First-principles data

Formula	Method	Remark	Result
amorphous 81.3ZnO–9.9Al₂O₃–8.8SnO₂ (mol%)	r2SCAN+rVV10	a learned potential made the glass; this method failed its lab check; its conductivities tend to be low	κ_AF at 600 K 0.821 W/(m K)
a-Ge₄₉Te₂₉Se₂₂	r2SCAN+rVV10	a learned potential made the glass; this method failed its lab check; its conductivities tend to be low	κ_AF at 100 K 0.162 W/(m K); κ_AF at 150 K 0.171 W/(m K); κ_AF at 200 K 0.175 W/(m K); κ_AF at 250 K 0.177 W/(m K); κ_AF at 400 K 0.179 W/(m K); κ_AF at 500 K 0.180 W/(m K)
a-As₄₂Ge₁₈Te₄₀	r2SCAN+rVV10	a learned potential made the glass; this method failed its lab check; its conductivities tend to be low	κ_AF at 100 K 0.125 W/(m K); κ_AF at 150 K 0.131 W/(m K); κ_AF at 200 K 0.134 W/(m K); κ_AF at 250 K 0.135 W/(m K); κ_AF at 400 K 0.136 W/(m K); κ_AF at 500 K 0.137 W/(m K)
amorphous 45SnO₂–23ZnO–21GeO₂–11SiO₂ (mol%)	r2SCAN+rVV10	a learned potential made the glass; this method failed its lab check; its conductivities tend to be low	κ_AF at 100 K 0.391 W/(m K); κ_AF at 150 K 0.507 W/(m K); κ_AF at 200 K 0.584 W/(m K); κ_AF at 250 K 0.636 W/(m K); κ_AF at 400 K 0.719 W/(m K); κ_AF at 500 K 0.745 W/(m K)
a-Hf₀.₆Sc₀.₃Al₀.₁O₁.₀₇₅N₀.₄₈₃	r2SCAN+rVV10	a learned potential made the glass; this method failed its lab check; its conductivities tend to be low	κ_AF at 600 K 0.974 W/(m K)
a-Si₆₇C₃₃ (ρ = 2.352 g/cm³)	r2SCAN+rVV10	a learned potential made the glass; this method failed its lab check; its conductivities tend to be low	κ_AF at 100 K 0.376 W/(m K); κ_AF at 150 K 0.545 W/(m K); κ_AF at 200 K 0.652 W/(m K); κ_AF at 250 K 0.720 W/(m K); κ_AF at 400 K 0.815 W/(m K); κ_AF at 500 K 0.842 W/(m K)
amorphous Si77Ca23 oxide	r2SCAN+rVV10	a learned potential made the glass; this method failed its lab check; its conductivities tend to be low	κ_AF at 100 K 0.441 W/(m K); κ_AF at 150 K 0.605 W/(m K); κ_AF at 200 K 0.717 W/(m K); κ_AF at 250 K 0.796 W/(m K); κ_AF at 400 K 0.937 W/(m K); κ_AF at 500 K 0.988 W/(m K)
amorphous 74.2HfO₂–15.1La₂O₃–10.7Al₂O₃ (mol%)	r2SCAN+rVV10	a learned potential made the glass; this method failed its lab check; its conductivities tend to be low	κ_AF at 100 K 0.393 W/(m K); κ_AF at 150 K 0.538 W/(m K); κ_AF at 200 K 0.647 W/(m K); κ_AF at 250 K 0.726 W/(m K); κ_AF at 400 K 0.853 W/(m K); κ_AF at 500 K 0.892 W/(m K)
amorphous Si74Li20Ca6 oxide	r2SCAN+rVV10	a learned potential made the glass; this method failed its lab check; its conductivities tend to be low	κ_AF at 100 K 0.468 W/(m K); κ_AF at 150 K 0.646 W/(m K); κ_AF at 200 K 0.771 W/(m K); κ_AF at 250 K 0.860 W/(m K); κ_AF at 400 K 1.02 W/(m K); κ_AF at 500 K 1.08 W/(m K)
amorphous 81TiO₂–19Nb₂O₅ (mol%)	r2SCAN+rVV10	a learned potential made the glass; this method failed its lab check; its conductivities tend to be low	κ_AF at 600 K 1.21 W/(m K)
amorphous 10TiO₂–90TeO₂ (mol%)	r2SCAN+rVV10	a learned potential made the glass; this method failed its lab check; its conductivities tend to be low	κ_AF at 600 K 0.591 W/(m K)
amorphous 71.7Al₂O₃–17B₂O₃–11.3SiO₂ (mol%)	r2SCAN+rVV10	a learned potential made the glass; this method failed its lab check; its conductivities tend to be low	κ_AF at 600 K 1.62 W/(m K)